First-principles data

With r2SCAN+rVV10, we obtain for RuBi4Br2 (C2/m) (remark: or more) a hole effective mass in the heaviest direction of 50 mₑ.